compound & space group & case & theory & result \\
\hline
GaAlNAs & P3m1 & Sn on the Ga site (Sn$_{Ga}$), 1-in-9 replacement & DFT-r2SCAN & near-Fermi-level density of states (DOS, window half-width ≈ 0.4 eV) 0.141 states/eV per atom \\
HfTe2 & P-3m1 & Ti substituting for Hf, 1 in 9 & PBE+D3(BJ) & near-Fermi-level density of states (DOS, window half-width ≈ 0.4 eV) 0.318 states/eV per atom \\
Fe$_6$As$_2$P & P$\bar{6}$ & - & PET-OMat-S (machine-learned potential) & bulk modulus B$_0$ 160 GPa \\
VTaNbC$_3$ & P3m1 & neutral native C interstitial (C$_{i}$), 24-atom supercell, referenced to the pure elements & DFT-r2SCAN & ΔE$_f$ 3.6 eV \\